DFT results

compound, case, theory, remark, result
wurtzite AlN alloyed with In at 33.3% of the cation sites, "(0001)-oriented film at -2% biaxial strain, single Al32In16N48 special quasirandom structure, monodomain", r²SCAN+rVV10, not checked against measurements, C11 355 GPa; C12 155 GPa; C13 111 GPa; C33 379 GPa; C44 83 GPa
wurtzite Al0.83Sc0.17N alloyed with Gd at 8.33% of the cation sites, "zero external stress, random alloy modelled by one Al36Sc8Gd4N48 SQS, no domain walls", DFT (PBEsol), not checked against measurements, C11 289 GPa; C12 144 GPa; C13 123 GPa; C33 230 GPa; C44 89 GPa
polar orthorhombic (Pca21) HfO2, "monodomain (001) film at a biaxial strain of -1%, Voigt axes set with 1 on the long axis and 3 on the polarization vector counted from the fluorite structure", DFT-LDA, not checked against measurements, C11 467 GPa; C22 426 GPa; C33 423 GPa; C23 151 GPa; C13 150 GPa; C12 199 GPa
polar orthorhombic (Pca21) ZrO2 with Al on 6.25% of the cation sites and compensating vacancies on 1.56% of the O sites, "(001) film at +2% biaxial strain, one quasi-random Zr30Al2O63 cell, single domain, axis 1 the long one and 3 along the polarization as counted from fluorite", r²SCAN+rVV10, not checked against measurements; the polar phase is strongly distorted, C11 224 GPa; C22 350 GPa; C33 357 GPa; C23 120 GPa; C13 77 GPa; C12 69 GPa
"Pca2₁ Hf0.5Zr0.5O2 with 12.5% Sc on cation sites, compensated by vacancies on 3.12% of O sites", "(001) thin film under -2% epitaxial strain, equal biaxial, one Hf14Zr14Sc4O62 SQS supercell, single-domain, Cartesian 1 along the longest lattice vector of the polar cell, 3 along +P with fluorite as the zero of polarization", r2SCAN meta-GGA, not checked against measurements; the polar phase is strongly distorted, C11 352 GPa; C22 426 GPa; C33 428 GPa; C23 158 GPa; C13 95 GPa; C12 187 GPa
wurtzite Ga0.75Sc0.25N with Y on 12.5% of the cation sites, "stress-free, one quasi-random Ga30Sc12Y6N48 cell, single domain", HSE06 hybrid DFT, not checked against measurements, C11 263 GPa; C12 139 GPa; C13 120 GPa; C33 201 GPa; C44 79 GPa
"Pca2₁ Hf0.5Zr0.5O2 with 6.25% Sr on cation sites, compensated by vacancies on 3.12% of O sites", "(111) thin film under -2% epitaxial strain, equal biaxial, one Hf15Zr15Sr2O62 SQS supercell, single-domain, Cartesian 1 along the longest lattice vector of the polar cell, 3 along +P with fluorite as the zero of polarization", r2SCAN meta-GGA, not checked against measurements, C11 369 GPa; C22 372 GPa; C33 375 GPa; C23 129 GPa; C13 127 GPa; C12 154 GPa
"Pca2₁ ZrO2 with 3.12% Mg on cation sites, compensated by vacancies on 1.56% of O sites", "(111) thin film under -3% epitaxial strain, equal biaxial, one Zr31MgO63 SQS supercell, single-domain, Cartesian 1 along the longest lattice vector of the polar cell, 3 along +P with fluorite as the zero of polarization", DFT (PBEsol), not checked against measurements, C11 406 GPa; C22 382 GPa; C33 356 GPa; C23 131 GPa; C13 139 GPa; C12 178 GPa
polar orthorhombic (Pca21) Hf0.5Zr0.5O2 with Al on 18.8% of the cation sites and compensating vacancies on 4.69% of the O sites, "stress-free, one quasi-random Hf13Zr13Al6O61 cell, single domain, axis 1 the long one and 3 along the polarization as counted from fluorite", r²SCAN+rVV10, not checked against measurements, C11 318 GPa; C22 343 GPa; C33 320 GPa; C23 114 GPa; C13 90 GPa; C12 122 GPa
Zn-Ge co-doped wurtzite AlN with 16.7% Zn and 16.7% Ge on the cation sites, "zero external stress, random alloy modelled by one Al32Zn8Ge8N48 SQS, no domain walls", r²SCAN+rVV10, not checked against measurements, C11 371 GPa; C12 134 GPa; C13 102 GPa; C33 381 GPa; C44 104 GPa
polar orthorhombic (Pca21) ZrO2, "monodomain (111) film at a biaxial strain of +2%, Voigt axes set with 1 on the long axis and 3 on the polarization vector counted from the fluorite structure", r2SCAN meta-GGA, not checked against measurements, C11 266 GPa; C22 367 GPa; C33 369 GPa; C23 112 GPa; C13 67 GPa; C12 91 GPa
wurtzite Ga0.75Sc0.25N alloyed with La at 12.5% of the cation sites, "zero external stress, random alloy modelled by one Ga30Sc12La6N48 SQS, no domain walls", DFT (PBEsol), not checked against measurements, C11 214 GPa; C12 124 GPa; C13 106 GPa; C33 194 GPa; C44 60 GPa
wurtzite AlN with Be on 8.33% of the cation sites and Sn on 8.33% of the cation sites, "stress-free, one quasi-random Al40Be4Sn4N48 cell, single domain", HSE06 hybrid DFT, not checked against measurements, C11 383 GPa; C12 134 GPa; C13 109 GPa; C33 352 GPa; C44 114 GPa
wurtzite Al0.67Sc0.33N with P on 8.33% of the anion sites, "stress-free, one quasi-random Al32Sc16P4N44 cell, single domain", r2SCAN meta-GGA, not checked against measurements, C11 289 GPa; C12 141 GPa; C13 111 GPa; C33 241 GPa; C44 89 GPa
"polar orthorhombic (Pca2_1) Hf0.5Zr0.5O2, Gd on 6.25% of cation sites, Ce on 3.12% of cation sites, compensating O vacancies on 1.56% of O sites", "zero stress, single Zr15Hf14Gd2CeO63 SQS, single domain, axis 1 ∥ long axis, axis 3 ∥ P (fluorite reference)", HSE06 hybrid DFT, not checked against measurements, C11 338 GPa; C22 390 GPa; C33 388 GPa; C23 128 GPa; C13 106 GPa; C12 133 GPa
Zn-Nb co-doped wurtzite GaN with 25% Zn and 12.5% Nb on the cation sites, "zero external stress, random alloy modelled by one Ga30Zn12Nb6N48 SQS, no domain walls", HSE06 hybrid DFT, not checked against measurements, C11 297 GPa; C12 126 GPa; C13 102 GPa; C33 295 GPa; C44 78 GPa
B-Gd co-doped wurtzite AlN with 8.33% B and 8.33% Gd on the cation sites, "zero external stress, random alloy modelled by one Al40B4Gd4N48 SQS, no domain walls", r²SCAN+rVV10, not checked against measurements, C11 331 GPa; C12 129 GPa; C13 120 GPa; C33 327 GPa; C44 100 GPa
"Pca2₁ ZrO2 with 3.12% Ba on cation sites, compensated by vacancies on 1.56% of O sites", "(111) thin film under -3% epitaxial strain, equal biaxial, one Zr31BaO63 SQS supercell, single-domain, Cartesian 1 along the longest lattice vector of the polar cell, 3 along +P with fluorite as the zero of polarization", r2SCAN meta-GGA, not checked against measurements, C11 399 GPa; C22 358 GPa; C33 345 GPa; C23 115 GPa; C13 126 GPa; C12 162 GPa
polar orthorhombic ZrO2 doped with 6.25% Sc (cation-site basis) with both compensating (1.56%) and uncompensated (3.12%) vacancies on the O sites, "zero stress, single Zr30Sc2O61 SQS, single domain, axis 1 ∥ long axis, axis 3 ∥ P (fluorite reference)", r2SCAN meta-GGA, not checked against measurements, C11 333 GPa; C22 363 GPa; C33 359 GPa; C23 123 GPa; C13 104 GPa; C12 133 GPa
polar orthorhombic (Pca21) Hf0.5Zr0.5O2 with Y on 6.25% of the cation sites and compensating vacancies on 1.56% of the O sites, "(111) film at -1% biaxial strain, one quasi-random Hf15Zr15Y2O63 cell, single domain, axis 1 the long one and 3 along the polarization as counted from fluorite", r²SCAN+rVV10, not checked against measurements, C11 397 GPa; C22 394 GPa; C33 386 GPa; C23 133 GPa; C13 129 GPa; C12 165 GPa
wurtzite GaN alloyed with Gd at 16.7% of the cation sites, "(0001)-oriented film at -3% biaxial strain, single Ga40Gd8N48 special quasirandom structure, monodomain", r2SCAN meta-GGA, not checked against measurements, C11 312 GPa; C12 158 GPa; C13 121 GPa; C33 336 GPa; C44 62 GPa
"Pca2₁ ZrO2 with 6.25% Y on cation sites, compensated by vacancies on 1.56% of O sites", "(001) thin film under -2% epitaxial strain, equal biaxial, one Zr30Y2O63 SQS supercell, single-domain, Cartesian 1 along the longest lattice vector of the polar cell, 3 along +P with fluorite as the zero of polarization", DFT-LDA, not checked against measurements, C11 428 GPa; C22 387 GPa; C33 409 GPa; C23 151 GPa; C13 154 GPa; C12 210 GPa
wurtzite Al0.67Sc0.33N alloyed with Ga at 8.33% of the cation sites, "(0001)-oriented film at -3% biaxial strain, single Al28Sc16Ga4N48 special quasirandom structure, monodomain", r²SCAN+rVV10, not checked against measurements, C11 335 GPa; C12 170 GPa; C13 139 GPa; C33 296 GPa; C44 76 GPa
polar orthorhombic (Pca21) Hf0.5Zr0.5O2 with Ca on 3.12% of the cation sites and compensating vacancies on 1.56% of the O sites, "(001) film at -3% biaxial strain, one quasi-random Zr16Hf15CaO63 cell, single domain, axis 1 the long one and 3 along the polarization as counted from fluorite", r²SCAN+rVV10, not checked against measurements, C11 460 GPa; C22 387 GPa; C33 430 GPa; C23 160 GPa; C13 154 GPa; C12 222 GPa
wurtzite AlN with Li on 8.33% of the cation sites and Ti on 16.7% of the cation sites, "stress-free, one quasi-random Al36Ti8Li4N48 cell, single domain", DFT (PBEsol), not checked against measurements, C11 310 GPa; C12 131 GPa; C13 115 GPa; C33 231 GPa; C44 94 GPa
hexagonal wurtzite Al0.75Sc0.25N having Ca on 6.25% of its cation sites and compensating vacancies on 2.08% of its N sites, "zero external stress, random alloy modelled by one Al33Sc12Ca3N47 SQS, no domain walls", r2SCAN meta-GGA, not checked against measurements, C11 274 GPa; C12 133 GPa; C13 105 GPa; C33 191 GPa; C44 96 GPa
wurtzite ZnO with a Mg cation site fraction of 25% and every dopant column along c fully occupied, "variable-cell relaxation to zero stress, Zn36Mg12O48 supercell, single-domain state", r2SCAN meta-GGA, not checked against measurements, C11 207 GPa; C12 122 GPa; C13 107 GPa; C33 204 GPa; C44 42 GPa
wurtzite GaN alloyed with La at 8.33% of the cation sites, "(0001)-oriented film at -1% biaxial strain, single Ga44La4N48 special quasirandom structure, monodomain", r2SCAN meta-GGA, not checked against measurements, C11 315 GPa; C12 140 GPa; C13 106 GPa; C33 346 GPa; C44 78 GPa
"Pca2₁ ZrO2 with 3.12% Sr on cation sites, compensated by vacancies on 1.56% of O sites", "(001) thin film under -3% epitaxial strain, equal biaxial, one Zr31SrO63 SQS supercell, single-domain, Cartesian 1 along the longest lattice vector of the polar cell, 3 along +P with fluorite as the zero of polarization", DFT-LDA, not checked against measurements, C11 447 GPa; C22 356 GPa; C33 401 GPa; C23 148 GPa; C13 155 GPa; C12 218 GPa
wurtzite AlN alloyed with La at 8.33% of the cation sites, "(0001)-oriented film at -1% biaxial strain, single Al44La4N48 special quasirandom structure, monodomain", r2SCAN meta-GGA, not checked against measurements, C11 351 GPa; C12 147 GPa; C13 109 GPa; C33 357 GPa; C44 95 GPa
"ZrO2 in the polar orthorhombic Pca2₁ phase with Sr on 6.25% of the cation sublattice, layered by filling adjacent cation planes ⊥ b in turn, and charge-compensating vacancies on 3.12% of O sites", "zero stress, Zr30Sr2O62 supercell, single domain, axis 1 ∥ long axis, axis 3 ∥ P (fluorite reference)", r²SCAN+rVV10, not checked against measurements, C11 326 GPa; C22 344 GPa; C33 359 GPa; C23 121 GPa; C13 104 GPa; C12 131 GPa
"Al/Ta co-substituted Pca2₁ HfO2 (Al on 6.25% of cation sites, Ta on 6.25% of cation sites)", "(001) thin film under 0% epitaxial strain, equal biaxial, one Hf28Al2Ta2O64 SQS supercell, single-domain, Cartesian 1 along the longest lattice vector of the polar cell, 3 along +P with fluorite as the zero of polarization", r²SCAN+rVV10, not checked against measurements, C11 352 GPa; C22 405 GPa; C33 407 GPa; C23 134 GPa; C13 101 GPa; C12 132 GPa